Computed values

## RuReTa2 (Fm-3m, #225)
r2SCAN results
formation energy: -0.44 eV/atom

## Mo3W2Ta4 (P-3m1, #164)
r2SCAN results
formation energy: -0.15 eV/atom

## Sn3CrCu8Se4S8 (Cm, #8)
r2SCAN results
formation energy: -0.41 eV/atom

## MoNi2Ir (Pnma)
r2SCAN results
formation energy: -0.17 eV/atom